Calculated properties

## Ti2CS MAX phase, (10-12) surface plane
DFT-r2SCAN results
work function Φ: 3.17 eV

## SrCs4Br6 (space group R-3c), (11-20) surface plane
r2SCAN+rVV10 results
valence band maximum below the vacuum level: 6.01 eV